Computed values

According to ωB97M(2)//PBE0-D3(BJ), the gas-phase reaction Co(acnac)3 → Co(acnac)2 + acnac (acnac: 4-methylamino-3-penten-2-onato) (remark: not checked against measurements; the functionals disagree widely; far from the other functionals; a ground state's spin is unsure) has a BDE at 298 K of 271.3 kJ/mol.
At the r²SCAN-D4//PBE0-D3(BJ) level, the gas-phase reaction SiH2(NEt2)2 → SiH2(NEt2) + NEt2 (remark: not checked against measurements) shows a BDE at 298 K of 346.1 kJ/mol.
According to ωB97M(2)//PBE0-D3(BJ), the gas-phase reaction W(CF3)Cl5 → WCl5 + CF3 (remark: spin-orbit coupling is treated only roughly) has a BDE at 298 K of 94.4 kJ/mol.
At the CCSD(T)//PBE0-D3(BJ) level, the gas-phase reaction YCl2(OEt) → YCl2 + OEt (remark: not checked against measurements) shows a BDE at 298 K of 498.6 kJ/mol.
At the CCSD(T)//PBE0-D3(BJ) level, the gas-phase reaction HfEt(OMe)3 → Hf(OMe)3 + Et (remark: not checked against measurements) shows a BDE at 298 K of 296.6 kJ/mol.
According to ωB97M-V//PBE0-D3(BJ), the gas-phase reaction ScCl3(py) → ScCl3 + pyridine (py: pyridine) (remark: not checked against measurements) has a BDE at 298 K of 165.9 kJ/mol, a free energy change ΔG for the reaction at 298 K, 1 bar of 124 kJ/mol, a free energy change ΔG for the reaction at 500 K, 1 bar of 93 kJ/mol and a free energy change ΔG for the reaction at 700 K, 1 bar of 62 kJ/mol.
According to r²SCAN-D4//PBE0-D3(BJ), the gas-phase reaction MnCp(CO)2(NCMe) → MnCp(CO)(NCMe) + CO (NCMe: acetonitrile) (remark: this method missed its lab check) has a BDE at 298 K of 201.4 kJ/mol.
At the r²SCAN-D4//PBE0-D3(BJ) level, the gas-phase reaction GaEt3(AsH3) → GaEt3 + AsH3 (remark: this method missed its lab check) shows a BDE at 298 K of 27.0 kJ/mol.